First-principles data

With LDA, we obtain for CaMgSi₂O₆ diopside a CBM effective mass of 0.45 m_e.
With PBE, we obtain for SnGe₃Hf₂N₈ [Pm, #6] a CBM effective mass of 0.26 m_e.
With PBE+D3, we obtain for BaSr₃O₂I₄ [Cm, #8] a CBM effective mass of 0.32 m_e.
With rev-vdW-DF2, we obtain for a sheet of WMoSeTe₃ [P2₁/m, #11] (1 ML) (remark: doubtful) a CBM effective mass of 0.49 m_e.
Calculations on Hf₂ZrTiO₈ [C222, #21] with GLLB-SC (remark: doubtful) yield a CBM effective mass of 1.28 m_e.
With PBE+D3(BJ), we obtain for ordered SnS₁.₅Se₀.₅ [Cm, #8] (remark: doubtful) a CBM effective mass of 0.36 m_e.
Calculations on ordered W₀.₅Mo₀.₅Se₂ [C2/m, #12] with vdW-DF-C09 (remark: doubtful) yield a CBM effective mass of 0.61 m_e.
With r2SCAN+D3(BJ), we obtain for CdTeMoO₆ [P4̄2₁m, #113] a CBM effective mass of 1.57 m_e.
With PBEsol, we obtain for Sn₂GeN₄ [I4̄2d, #122] a CBM effective mass of 0.10 m_e.
With PBE+D3(BJ), we obtain for Bi₂Sc₂S₃Te₃ [Cm, #8] a CBM effective mass of 0.50 m_e.
With PBEsol+D3(BJ), we obtain for In₃GaTeSe₃ [Cm, #8] (remark: doubtful: the gap is so narrow that the bands may be inverted) a CBM effective mass of 0.06 m_e.
With PBEsol, we obtain for ordered Sn₀.₃₇₅Si₀.₆₂₅ [P4̄3m, #215] a CBM effective mass of 0.16 m_e.
With PBEsol, we obtain for CdHgZnTe₃ [P1, #1] (remark: doubtful: the gap is so narrow that the bands may be inverted) a CBM effective mass of 0.03 m_e.
With r2SCAN+rVV10, we obtain for a sheet of SnHfO₃ [R3̄, #148] (2 layers thick) a CBM effective mass of 0.87 m_e.
Calculations on Sn₂Ge₂TeS₅ [P2₁, #4] with optB88-vdW yield a CBM effective mass of 0.94 m_e.
With GLLB-SC, we obtain for ordered MoS₁.₅Se₀.₅ [C2/m, #12] (remark: doubtful) a CBM effective mass of 0.57 m_e.